First-principles data

Si: the Si(001) surface with 2 F and 1 O added, structure aa9057 was studied in PBEsol, where its energy change from the start equals -3.58 eV.